{"compound": "diamond cubic Si", "space_group": "Fd-3m", "system": "interstitial Si, charge -1, spin 1/2, about C2v symmetry, nucleus: Si with 4 Si at 2.35 to 2.37 Å, 5.25 Å from the atom with the most spin, mean of 4 alike", "method": "r2SCAN on HSE06 geometries", "remark": "probably depends on the cell's size; sensitive to the k-mesh", "atomic spin population (Voronoi partitioning) [electrons]": 0.017}
{"compound": "4H-silicon carbide", "system": "C_{i}–O_{i}, 4H polytype, charge -1, spin 1/2, about Cs symmetry, nucleus: Si with 4 C at 1.83 to 1.89 Å, 2.61 Å from the atom with the most spin, mean of 2 alike", "method": "r2SCAN on HSE06 geometries", "atomic spin population (Voronoi partitioning) [electrons]": 0.037}